Within r2SCAN, V₁₄MoAl intermetallic (#123) is found to have an electrons per atom (filled shells, V 3d) of 4.0, a band centre from the Fermi level (filled shells, V 3d) of -1.42 eV, an electrons per atom (filled shells, Mo 4d) of 5.5, a band centre from the Fermi level (filled shells, Mo 4d) of -2.36 eV, an electrons per atom (filled shells, Al 3p) of 2.7 and a band centre from the Fermi level (filled shells, Al 3p) of -2.73 eV.

MgB4O5(OH)4·7H2O (P-1) was studied in HSE06, where its calculated least direct gap equals 7.15 eV and its calculated band gap with spin-orbit coupling equals 7.15 eV.

CaCrSi₂O₆ (#15) was studied in r²SCAN+U shifted to the HSE06 gap, where its refractive index at 589 nm (at 33° from c) equals 1.71, its refractive index at 589 nm (along b) equals 1.73 and its refractive index at 589 nm (at 49° from a) equals 1.76.

Na₆ZnBr₆Cl₂ (#225) was studied in r²SCAN+rVV10, where its calculated band gap equals 4.0 eV.

Within r²SCAN+U, double perovskite Ca₂CrReO₆ is found to have a magnetisation of 0.10 T and a spin polarisation at Fermi level of -100 %.

Within r²SCAN+rVV10, Hf5Te8 (C2/m) is found to have an electrons per atom (filled shells, Hf 5d) of 3.0, an electrons per atom (filled shells, Te 5s) of 1.7, a band centre from the Fermi level (filled shells, Te 5s) of -12.08 eV, an electrons per atom (filled shells, Te 5p) of 4.4 and a band centre from the Fermi level (filled shells, Te 5p) of -3.72 eV.

Within r2SCAN, Ag₂ZrIn intermetallic (#99) is found to have a formation energy of -0.1 eV per atom.

Sc₂Zn₅In intermetallic (#63) was studied in r2SCAN, where its states at the Fermi level per eV per atom of its element (Sc 3d) equals 1.13, its states at the Fermi level per eV per atom of its element (Zn 3d) equals 0.009, its states at the Fermi level per eV per atom of its element (In 5s) equals 0.009 and its states at the Fermi level per eV per atom of its element (In 5p) equals 0.51.

Within r²SCAN+rVV10, SnS2 (R-3m) is found to have a calculated band gap of 1.8 eV. As measured, SnS2 (CdI2 type, berndtite, P-3m1) has a band gap of 2.2 eV.

Within r²SCAN+rVV10, RbHgSb (rubidium mercury antimonide) (#194) is found to have a colour CIELAB (L*) of 69, a colour CIELAB (a*) of -3, a colour CIELAB (b*) of -4 and a colour CIELAB (C*) of 5.

Within HSE06, Mg₄Sb₂O (#139) is found to have a calculated band gap of 0.7 eV.

C₂H₅ClN₆PbS (#14) was studied in r²SCAN+rVV10, where its electrons per atom (filled shells, Cl 3p) equals 5.6 and its band centre from the valence band top (filled shells, Cl 3p) equals -2.23 eV.